DFT results

GaCr2Se4 (space group Fd-3m) / r2SCAN / Ga–Se nearest-neighbor distance: 2.47 Å / Cr–Se nearest-neighbor distance: 2.57 Å
TlCu2O4 (space group C2/c) / r2SCAN / Cu–O nearest-neighbor distance: 1.83 Å / Tl–O nearest-neighbor distance: 2.32 Å
TiNbAl (space group Pnma) / r2SCAN / Nb–Al nearest-neighbor distance: 2.75 Å / Ti–Al nearest-neighbor distance: 2.75 Å
LaScPt2Sn2 (space group P-3m1) / r2SCAN / Pt–Sn nearest-neighbor distance: 2.66 Å / Sc–Pt nearest-neighbor distance: 3.00 Å / La–Sn nearest-neighbor distance: 3.41 Å
niobium dioxide fluoride (space group Ima2) / r2SCAN / Nb–O nearest-neighbor distance: 1.82 Å / Nb–F nearest-neighbor distance: 2.11 Å
Sr4Ca3Ag2 (space group C2/m) / r2SCAN / Ca–Ag nearest-neighbor distance: 3.08 Å / Sr–Ag nearest-neighbor distance: 3.27 Å / Sr–Ca nearest-neighbor distance: 3.99 Å
Ti2RhIr (space group Cmcm) / r2SCAN / Ti–Ir nearest-neighbor distance: 2.54 Å / Ti–Rh nearest-neighbor distance: 2.61 Å
Au6ZnSn (space group C2/m) / r2SCAN / Au–Zn nearest-neighbor distance: 2.65 Å / Au–Sn nearest-neighbor distance: 2.92 Å
Hf2NbB2 (space group P4/mbm) / r2SCAN / smallest boron–boron separation d_min: 1.84 Å / Hf–B nearest-neighbor distance: 2.54 Å / Nb–B nearest-neighbor distance: 2.63 Å
Mg5Ni2Ga12 (space group Cmmm) / r2SCAN / Ni–Ga nearest-neighbor distance: 2.47 Å / smallest gallium–gallium separation d_min: 2.52 Å / Mg–Ga nearest-neighbor distance: 2.75 Å
Th2Ga2Te (space group R-3m) / r2SCAN+rVV10 / smallest gallium–gallium separation d_min: 2.44 Å / Th–Ga nearest-neighbor distance: 3.16 Å / Th–Te nearest-neighbor distance: 3.25 Å
Rh6PtZn (space group C2/m) / r2SCAN / Rh–Zn nearest-neighbor distance: 2.64 Å / smallest rhodium–rhodium separation d_min: 2.66 Å / Rh–Pt nearest-neighbor distance: 2.69 Å
Ba2AuGa4Ge3 (space group P-4m2) / r2SCAN / Ga–Ge nearest-neighbor distance: 2.64 Å / Au–Ga nearest-neighbor distance: 2.66 Å / Ba–Au nearest-neighbor distance: 3.49 Å
NaHgI (space group I4/mmm) / r2SCAN+rVV10 / smallest mercury–mercury separation d_min: 3.12 Å / Na–I nearest-neighbor distance: 3.12 Å
K3CdCr2Cl9 (space group P-3m1) / r2SCAN+U+rVV10 / Cr–Cl nearest-neighbor distance: 2.46 Å / Cd–Cl nearest-neighbor distance: 2.58 Å / K–Cl nearest-neighbor distance: 3.51 Å
CsAgH2 (space group I-42d) / r2SCAN / Ag–H nearest-neighbor distance: 1.86 Å / Cs–H nearest-neighbor distance: 3.45 Å
Cu2Fe2Ge4O13 (space group P2_1/m) / r2SCAN+U / Ge–O nearest-neighbor distance: 1.71 Å / Cu–O nearest-neighbor distance: 1.93 Å / Fe–O nearest-neighbor distance: 1.97 Å
Ca2PtSn2 (space group C2/m) / r2SCAN / Pt–Sn nearest-neighbor distance: 2.67 Å / Ca–Pt nearest-neighbor distance: 3.18 Å / Ca–Sn nearest-neighbor distance: 3.22 Å
B2 NiAl (space group Pm-3m) / r2SCAN / Ni–Al nearest-neighbor distance: 2.48 Å
dinickel silicide (space group P4/nmm) / r2SCAN / Ni–Si nearest-neighbor distance: 2.21 Å
K2GaCl4F (space group P4/mmm) / r2SCAN+rVV10 / Ga–F nearest-neighbor distance: 1.98 Å / Ga–Cl nearest-neighbor distance: 2.34 Å / K–Cl nearest-neighbor distance: 3.19 Å
V2Ni8Pt (space group C2/m) / r2SCAN / V–Ni nearest-neighbor distance: 2.42 Å / smallest nickel–nickel separation d_min: 2.47 Å / Ni–Pt nearest-neighbor distance: 2.54 Å
CeMnSe3 (space group P2_1/m) / r2SCAN / Mn–Se nearest-neighbor distance: 2.57 Å / Ce–Se nearest-neighbor distance: 2.91 Å
EuAmZrTiO6 (space group F-43m) / r2SCAN+U / Ti–O nearest-neighbor distance: 1.96 Å / Zr–O nearest-neighbor distance: 2.07 Å / Am–O nearest-neighbor distance: 2.85 Å / Eu–O nearest-neighbor distance: 2.85 Å